DFT results

1. InGaZnO4 (amorphous, low density, 4.75 g/cm³), O atom (neighbours Ga at 1.91 Å (which has 4 O), Zn at 2.02 Å (4 O), In at 2.18 Å (4 O), In at 2.21 Å (5 O); 3.13 Å from the defect) at an O vacancy holding one H (charge 0; as H on metal; the missing O was bonded to 1 In, 1 Ga and 1 Zn; nearest metals In at 1.7 Å, Zn at 2.2 Å, Zn at 3.2 Å, In at 3.4 Å and Ga at 3.4 Å): DFT-r2SCAN (remark: a learned potential made the glass; this form is never the stable one in HSE06) net s spin on the atom (in its PAW sphere) 0.007 electrons, net p spin on the atom (in its PAW sphere) 0.055 electrons
2. amorphous Ga2O3, Ga atom (neighbours O at 1.87, 1.92 and 1.94 Å; nearest metal Ga at 2.88 Å; 1.91 Å from the defect) with the most spin in its sphere at an O vacancy (charge +1; the missing O was bonded to 2 Ga; nearest metals Ga at 1.7 Å, Ga at 1.9 Å, Ga at 3.0 Å, Ga at 3.5 Å and Ga at 3.6 Å): LAK on r²SCAN geometries (remark: a learned potential made the glass; this form is never the stable one in HSE06) net s spin on the atom (in its PAW sphere) 0.152 electrons, net p spin on the atom (in its PAW sphere) 0.114 electrons, net d spin on the atom (in its PAW sphere) -0.001 electrons
3. amorphous mixed oxide of indium, gallium and zinc in the atomic proportions 1:1:2, O atom (neighbours Ga at 1.85 Å (which has 4 O), Zn at 2.05 Å (4 O), Zn at 2.07 Å (5 O), In at 2.23 Å (6 O); 2.41 Å from the defect) at interstitial H (charge 0; as H on metal; nearest metals Zn at 1.7 Å, Ga at 2.0 Å, Zn at 2.3 Å, Ga at 2.5 Å and Ga at 3.4 Å): DFT-r2SCAN (remark: a learned potential made the glass; the structure isn't a minimum in HSE06; this form is never the stable one in HSE06) net s spin on the atom (in its PAW sphere) 0.004 electrons, net p spin on the atom (in its PAW sphere) 0.082 electrons
4. indium gallium oxide (amorphous, 2 In per 1 Ga), In atom (neighbours O at 2.06, 2.08, 2.14, 2.25 and 2.38 Å; nearest metal In at 3.19 Å; 2.09 Å from the defect) at an O vacancy (charge +1; the missing O was bonded to 4 In; nearest metals In at 2.1 Å, In at 2.1 Å, In at 2.4 Å, In at 2.4 Å and Ga at 3.8 Å): DFT-r2SCAN (remark: a learned potential made the glass; it may ionize in a larger cell) net s spin on the atom (in its PAW sphere) 0.033 electrons, net p spin on the atom (in its PAW sphere) 0.035 electrons, net d spin on the atom (in its PAW sphere) 0.013 electrons
5. gallium zinc oxide (amorphous, 5 Ga per 1 Zn), Ga atom (neighbours O at 1.85, 1.91 and 1.92 Å; nearest metal Zn at 2.86 Å; 1.63 Å from the defect) with the most spin in its sphere at an O vacancy (charge +1; the missing O was bonded to 3 Ga; nearest metals Ga at 1.6 Å, Ga at 2.7 Å, Ga at 2.8 Å, Ga at 3.1 Å and Ga at 3.4 Å): LAK on r²SCAN geometries (remark: a learned potential made the glass; this form is never the stable one in HSE06) net s spin on the atom (in its PAW sphere) 0.203 electrons, net p spin on the atom (in its PAW sphere) 0.131 electrons, net d spin on the atom (in its PAW sphere) -0.004 electrons
6. indium gallium oxide (amorphous, 1 In per 1 Ga), O atom (neighbours Ga at 1.87 Å (which has 4 O), In at 2.19 Å (5 O), In at 2.26 Å (4 O), In at 2.65 Å (6 O); 3.09 Å from the defect) at an O vacancy (charge +1; the missing O was bonded to 2 In and 1 Ga; nearest metals Ga at 1.7 Å, In at 1.9 Å, In at 2.7 Å, Ga at 3.1 Å and Ga at 3.3 Å): LAK on r²SCAN geometries (remark: a learned potential made the glass; this form is never the stable one in HSE06) net s spin on the atom (in its PAW sphere) 0.007 electrons, net p spin on the atom (in its PAW sphere) 0.090 electrons
7. amorphous mixed oxide of indium, gallium and zinc in the atomic proportions 1:3:2, In atom (neighbours O at 2.05, 2.07, 2.14, 2.15 and 2.40 Å; nearest metal In at 3.35 Å; 4.3 Å from the defect) at an O vacancy (charge +1; the missing O was bonded to 2 Ga and 1 Zn; nearest metals Ga at 1.7 Å, Ga at 1.8 Å, Zn at 2.0 Å, Ga at 2.7 Å and Zn at 3.4 Å): LAK on r²SCAN geometries (remark: a learned potential made the glass; this form is never the stable one in HSE06) net s spin on the atom (in its PAW sphere) 0.001 electrons, net p spin on the atom (in its PAW sphere) 0.001 electrons, net d spin on the atom (in its PAW sphere) 0.000 electrons
8. amorphous In-Ga oxide (In:Ga = 1:2), In atom (neighbours O at 2.06, 2.10, 2.14, 2.15 and 2.16 Å; nearest metal Ga at 3.13 Å; 3.86 Å from the defect) at an O vacancy (charge +1; the missing O was bonded to 1 In and 2 Ga; nearest metals In at 2.1 Å, Ga at 2.3 Å, Ga at 2.4 Å, In at 3.1 Å and Ga at 3.5 Å): LAK on r²SCAN geometries (remark: a learned potential made the glass; this form is never the stable one in HSE06) net s spin on the atom (in its PAW sphere) 0.002 electrons, net p spin on the atom (in its PAW sphere) 0.000 electrons, net d spin on the atom (in its PAW sphere) 0.000 electrons
9. amorphous mixed oxide of indium, gallium and zinc in the atomic proportions 2:3:1, O atom (neighbours Ga at 1.84 Å (which has 3 O), Ga at 1.88 Å (4 O), In at 2.48 Å (6 O); 3.01 Å from the defect) at an O vacancy (charge +1; the missing O was bonded to 1 In and 2 Ga; nearest metals Ga at 1.8 Å, In at 2.3 Å, Ga at 2.6 Å, Ga at 3.4 Å and Ga at 3.8 Å): LAK on r²SCAN geometries (remark: a learned potential made the glass; this form is never the stable one in HSE06) net s spin on the atom (in its PAW sphere) 0.005 electrons, net p spin on the atom (in its PAW sphere) 0.067 electrons
10. amorphous mixed oxide of indium, gallium and zinc in the atomic proportions 2:1:2, In atom (neighbours O at 2.14, 2.15, 2.27 and 2.30 Å; nearest metal Zn at 3.29 Å; 2.18 Å from the defect) with the most spin in its sphere at an O vacancy (charge +1; the missing O was bonded to 1 In and 3 Zn; nearest metals In at 2.2 Å, Zn at 2.2 Å, Zn at 2.3 Å, Zn at 2.5 Å and Zn at 3.7 Å): DFT-r2SCAN (remark: a learned potential made the glass; it may ionize in a larger cell; this form is never the stable one in HSE06) net s spin on the atom (in its PAW sphere) 0.150 electrons, net p spin on the atom (in its PAW sphere) 0.067 electrons, net d spin on the atom (in its PAW sphere) 0.001 electrons
11. gallium zinc oxide (amorphous, 1 Ga per 1 Zn), Ga atom (neighbours O at 1.81, 1.86 and 1.89 Å; nearest metal Zn at 2.54 Å; 2.2 Å from the defect) with the most spin in its sphere at an O vacancy holding one H (charge 0; as H on metal; the missing O was bonded to 1 Ga and 3 Zn; nearest metals Zn at 1.7 Å, Zn at 2.0 Å, Ga at 2.2 Å, Zn at 2.7 Å and Ga at 3.3 Å): DFT-r2SCAN (remark: a learned potential made the glass; this form is never the stable one in HSE06) net s spin on the atom (in its PAW sphere) 0.076 electrons, net p spin on the atom (in its PAW sphere) 0.088 electrons, net d spin on the atom (in its PAW sphere) 0.022 electrons
12. amorphous In-Ga-Zn oxide (In:Ga:Zn = 1:3:6), Zn atom (neighbours O at 1.98, 1.98, 1.99 and 2.06 Å; nearest metal Zn at 2.86 Å; 1.88 Å from the defect) at an O vacancy (charge +1; the missing O was bonded to 2 Ga and 2 Zn; nearest metals Ga at 1.8 Å, Zn at 1.9 Å, Ga at 2.4 Å, Zn at 2.4 Å and Ga at 3.5 Å): HSE06 on r²SCAN geometries (remark: a learned potential made the glass; this form is never the stable one in HSE06) net s spin on the atom (in its PAW sphere) 0.003 electrons, net p spin on the atom (in its PAW sphere) 0.005 electrons, net d spin on the atom (in its PAW sphere) 0.007 electrons
13. gallium zinc oxide (amorphous, 1 Ga per 2 Zn), Zn atom (neighbours O at 1.88, 1.96 and 1.98 Å; nearest metal Zn at 2.74 Å; 2.07 Å from the defect) at an O vacancy (charge +1; the missing O was bonded to 1 Ga and 2 Zn; nearest metals Ga at 1.8 Å, Zn at 2.1 Å, Zn at 2.3 Å, Zn at 3.2 Å and Ga at 3.4 Å): DFT-r2SCAN (remark: a learned potential made the glass; it may ionize in a larger cell; this form is never the stable one in HSE06) net s spin on the atom (in its PAW sphere) 0.020 electrons, net p spin on the atom (in its PAW sphere) 0.019 electrons, net d spin on the atom (in its PAW sphere) 0.008 electrons
14. amorphous Ga-Zn oxide (Ga:Zn = 1:5), Ga atom (neighbours O at 1.82, 1.84, 1.86 and 1.88 Å; nearest metal Zn at 2.80 Å; 2.32 Å from the defect) at an O vacancy (charge +1; the missing O was bonded to 1 Ga and 3 Zn; nearest metals Zn at 1.4 Å, Zn at 2.1 Å, Zn at 2.2 Å, Ga at 2.3 Å and Zn at 3.4 Å): HSE06 on r²SCAN geometries (remark: a learned potential made the glass; this form is never the stable one in HSE06) net s spin on the atom (in its PAW sphere) -0.002 electrons, net p spin on the atom (in its PAW sphere) -0.002 electrons, net d spin on the atom (in its PAW sphere) 0.001 electrons
15. amorphous mixed oxide of indium, gallium and zinc in the atomic proportions 1:1:4, H atom (neighbours Zn at 1.77 Å (which has 4 O), Zn at 2.02 Å (4 O), In at 2.41 Å (5 O); nearest O at 2.36 and 2.50 Å) at interstitial H (charge 0; as H on metal; nearest metals Zn at 1.8 Å, Zn at 2.0 Å, In at 2.4 Å, Zn at 2.6 Å and In at 3.0 Å): DFT-r2SCAN (remark: a learned potential made the glass; the structure isn't a minimum in HSE06; this form is never the stable one in HSE06) net s spin on the atom (in its PAW sphere) 0.152 electrons
16. amorphous mixed oxide of indium, gallium and zinc in the atomic proportions 2:1:1, In atom (neighbours O at 2.07, 2.07, 2.07 and 2.12 Å; nearest metal Ga at 3.06 Å; 2.43 Å from the defect) at an O vacancy (charge +1; the missing O was bonded to 3 In and 1 Zn; nearest metals Zn at 1.9 Å, In at 2.0 Å, In at 2.4 Å, In at 2.7 Å and Zn at 3.5 Å): HSE06 on r²SCAN geometries (remark: a learned potential made the glass; this form is never the stable one in HSE06) net s spin on the atom (in its PAW sphere) 0.004 electrons, net p spin on the atom (in its PAW sphere) 0.008 electrons, net d spin on the atom (in its PAW sphere) 0.008 electrons
17. indium gallium oxide (amorphous, 1 In per 5 Ga), Ga atom (neighbours O at 1.84, 1.90, 1.91 and 2.18 Å; nearest metal Ga at 2.69 Å; 1.83 Å from the defect) with the most spin in its sphere at an O vacancy (charge +1; the missing O was bonded to 3 Ga; nearest metals Ga at 1.2 Å, Ga at 1.8 Å, Ga at 3.3 Å, Ga at 3.6 Å and Ga at 3.6 Å): DFT-r2SCAN (remark: a learned potential made the glass; this form is never the stable one in HSE06) net s spin on the atom (in its PAW sphere) 0.083 electrons, net p spin on the atom (in its PAW sphere) 0.067 electrons, net d spin on the atom (in its PAW sphere) 0.009 electrons
18. indium zinc oxide (amorphous, 1 In per 5 Zn), Zn atom (neighbours O at 1.92, 1.99 and 2.06 Å; nearest metal Zn at 2.99 Å; 1.9 Å from the defect) at an O vacancy (charge +1; the missing O was bonded to 4 Zn; nearest metals Zn at 1.8 Å, Zn at 1.9 Å, Zn at 2.0 Å, Zn at 2.5 Å and Zn at 3.2 Å): LAK on r²SCAN geometries (remark: a learned potential made the glass; this form is never the stable one in HSE06) net s spin on the atom (in its PAW sphere) 0.026 electrons, net p spin on the atom (in its PAW sphere) 0.035 electrons, net d spin on the atom (in its PAW sphere) 0.011 electrons
19. amorphous In-Ga-Zn oxide (In:Ga:Zn = 1:4:1), Ga atom (neighbours O at 1.84, 1.85, 1.86 and 1.90 Å; nearest metal Ga at 3.13 Å; 3.4 Å from the defect) at interstitial H (charge 0; as a hydroxyl; nearest metals Ga at 2.1 Å, Ga at 2.4 Å, Zn at 2.4 Å, Ga at 2.6 Å and Ga at 3.3 Å): DFT-r2SCAN (remark: a learned potential made the glass; it may ionize in a larger cell; this form is never the stable one in HSE06) net s spin on the atom (in its PAW sphere) 0.002 electrons, net p spin on the atom (in its PAW sphere) 0.000 electrons, net d spin on the atom (in its PAW sphere) 0.000 electrons
20. amorphous mixed oxide of indium, gallium and zinc in the atomic proportions 4:1:1, O atom (neighbours Zn at 1.94 Å (which has 4 O), Zn at 1.95 Å (4 O), In at 2.10 Å (5 O), In at 2.38 Å (6 O); 2.38 Å from the defect) at interstitial H (charge 0; as H on metal; nearest metals Zn at 2.0 Å, In at 2.2 Å, Zn at 2.6 Å, In at 2.8 Å and In at 3.1 Å): HSE06 on r²SCAN geometries (remark: a learned potential made the glass; the structure isn't a minimum in HSE06; this form is never the stable one in HSE06) net s spin on the atom (in its PAW sphere) 0.003 electrons, net p spin on the atom (in its PAW sphere) 0.093 electrons